Calculations on ordered Cd0.5Hg0.5Se [P-4m2, No. 115] with MACE-MPA-0 (machine-learned potential) yield an elastic constant C44 of 19.55 GPa, a Poisson's ratio (Hill average) of 0.351, a longitudinal speed of sound in a polycrystal of 2.963 km/s, a transverse speed of sound in a polycrystal of 1.421 km/s and an elastic Debye temperature of 151.9 K.